Simulation summary

formula, symmetry, case, method, remark, result
GeSbZr, P4/nmm, -, r2SCAN+rVV10, -, volumetric mass density 7.54 g/cm³; crystal binding energy relative to isolated atoms 4.96 eV per atom; density of states at the Fermi level 0.31 per eV per atom
"ZnTe, doped with 10^16.9 cm⁻³ Ag, grown at 620 °C with anion share 1", -, -, HSE (33% exact exchange) with PBEsol spin-orbit shift, -, acceptor energy level 0.0865 eV
"CuAlO2–CuGaO2 alloy (50% CuGaO2) doped with Mg to 10^19.9 cm⁻³, grown at 1100 °C, anion share 0.6, copper share 1 and a hydrogen partial pressure of 10^−2 bar, with a post-growth anneal at 600 °C", -, -, r2SCAN, "hydrogen from H2 or its compound with the anion, whichever gives it the lower chemical potential; in holes, at the solubility limit", log10 of the maximum achievable doping in cm⁻³ 21.01
As2Ni3Se2, P-3m1, "(0001) slab, non-spin-polarized", r2SCAN meta-GGA, -, work function Φ 5.3 eV